First-principles data

1. BaAcMgNbO6 [F-43m, No. 216]: r2SCAN enthalpy of formation -3.3 eV atom⁻¹
2. Co18Ni8Sn [Im-3m]: r2SCAN enthalpy of formation 0.1 eV atom⁻¹
3. Hf2SnO6 [Pbcn]: r²SCAN+rVV10 enthalpy of formation -3.2 eV atom⁻¹
4. Ti2VAl [P4_2/mmc, No. 131]: r2SCAN enthalpy of formation -0.2 eV atom⁻¹
5. V3W5Cu2 [P4/mmm, No. 123]: r2SCAN enthalpy of formation 0.2 eV atom⁻¹
6. Fe14O21·3H2O [C2]: r²SCAN+U+rVV10 enthalpy of formation -1.5 eV atom⁻¹
7. CoMnFeCrN4 [P3m1, No. 156]: r2SCAN enthalpy of formation -0.3 eV atom⁻¹
8. TiSn2 [I4/mcm, No. 140]: r2SCAN enthalpy of formation -0.2 eV atom⁻¹
9. Mn4Rh3Pt [P4/mmm]: r2SCAN enthalpy of formation -0.5 eV atom⁻¹
10. La3ScGe3 [P2_1/c, No. 14]: r2SCAN enthalpy of formation -0.9 eV atom⁻¹
11. TiNb2O5 [Cc, No. 9]: r²SCAN+U enthalpy of formation -2.9 eV atom⁻¹
12. Nb8Si [P-62m, No. 189]: r2SCAN enthalpy of formation 0.1 eV atom⁻¹